Within DFT-r2SCAN, Re at the coincidence interface of Ru(0001) with Ti-terminated TiN(111) (most stable site, one solute atom per 1.01 nm², matched at 16:13 surface cells, rotated by 13.9°, TiN strained by 0.3% and 0.3%) (remark: an idealized interface, with no sites tried inside the TiN) is found to have a nearest Ru neighbour distance from the Re solute of 2.63 Å, a Re solute charge from Bader analysis of 0.37 e and a Voronoi cell volume of the Re solute of 13.5 Å³.